r2SCAN+rVV10 gives rhombohedral MnZnTe2 (#160) a mean net atomic charge of Zn from Bader analysis of 0.61 e, a mean net atomic charge of Mn from Bader analysis of 0.96 e and a mean net atomic charge of Te from Bader analysis of -0.78 e.

r²SCAN predicts that tetragonal RuSrAs2 (#129) has a mean net atomic charge of Sr from Bader analysis of 1.42 e, a mean net atomic charge of Ru from Bader analysis of -0.21 e and a mean net atomic charge of As from Bader analysis of -0.61 e.

r2SCAN+U gives CdNiCl5 (C2/c) a mean net atomic charge of Cd from Bader analysis of 1.23 e, a mean net atomic charge of Ni from Bader analysis of 1.17 e and a mean net atomic charge of Cl from Bader analysis of -0.48 e.

r²SCAN predicts that orthorhombic Pd5Mg (#65) has a mean net atomic charge of Mg from Bader analysis of 1.62 e and a mean net atomic charge of Pd from Bader analysis of -0.32 e.

r²SCAN gives Y4RuAg (F-43m) a mean net atomic charge of Y from Bader analysis of 1.12 e, a mean net atomic charge of Ru from Bader analysis of -2.81 e and a mean net atomic charge of Ag from Bader analysis of -1.54 e.

r2SCAN+U+rVV10 predicts that monoclinic NiCl2·4H2O (#14) has a mean net atomic charge of Ni from Bader analysis of 1.36 e, a mean net atomic charge of O from Bader analysis of -1.24 e, a mean net atomic charge of H from Bader analysis of 0.63 e and a mean net atomic charge of Cl from Bader analysis of -0.71 e.

r²SCAN gives HfNbMnFe (P4mm) a mean net atomic charge of Hf from Bader analysis of 1.21 e, a mean net atomic charge of Nb from Bader analysis of 0.76 e, a mean net atomic charge of Mn from Bader analysis of -0.92 e and a mean net atomic charge of Fe from Bader analysis of -1.05 e.

r²SCAN predicts that monoclinic Eu5Li2O8 (#12) has a mean net atomic charge of Li from Bader analysis of 0.87 e, a mean net atomic charge of Eu from Bader analysis of 1.93 e and a mean net atomic charge of O from Bader analysis of -1.43 e.

r²SCAN predicts that orthorhombic La3P2O (#62) has a mean net atomic charge of La from Bader analysis of 1.69 e, a mean net atomic charge of P from Bader analysis of -1.85 e and a mean net atomic charge of O from Bader analysis of -1.37 e.

r²SCAN gives cubic RuLaF6 (#225) a mean net atomic charge of La from Bader analysis of 2.40 e, a mean net atomic charge of Ru from Bader analysis of 1.88 e and a mean net atomic charge of F from Bader analysis of -0.71 e.

r²SCAN predicts that tetragonal In3ZnSr (#107) has a mean net atomic charge of Sr from Bader analysis of 1.39 e, a mean net atomic charge of Zn from Bader analysis of -0.38 e and a mean net atomic charge of In from Bader analysis of -0.34 e.

r²SCAN gives LiSrRuF6 (P312) a mean net atomic charge of Li from Bader analysis of 0.92 e, a mean net atomic charge of Sr from Bader analysis of 1.75 e, a mean net atomic charge of Ru from Bader analysis of 1.80 e and a mean net atomic charge of F from Bader analysis of -0.75 e.

r²SCAN predicts that V4NiRu5 (P4/mmm) has a mean net atomic charge of V from Bader analysis of 1.14 e, a mean net atomic charge of Ni from Bader analysis of -0.08 e and a mean net atomic charge of Ru from Bader analysis of -0.90 e.

r²SCAN predicts that monoclinic Pd2ScYSb2 (#6) has a mean net atomic charge of Y from Bader analysis of 1.73 e, a mean net atomic charge of Sc from Bader analysis of 1.64 e, a mean net atomic charge of Pd from Bader analysis of -1.09 e and a mean net atomic charge of Sb from Bader analysis of -0.59 e.

r²SCAN gives tetragonal Pt2FeMg (#123) a mean net atomic charge of Mg from Bader analysis of 1.61 e, a mean net atomic charge of Fe from Bader analysis of 0.89 e and a mean net atomic charge of Pt from Bader analysis of -1.25 e.

r2SCAN+rVV10 gives monoclinic UCu2K2Se4 (#12) a mean net atomic charge of K from Bader analysis of 0.80 e, a mean net atomic charge of Cu from Bader analysis of 0.35 e, a mean net atomic charge of U from Bader analysis of 1.92 e and a mean net atomic charge of Se from Bader analysis of -1.06 e.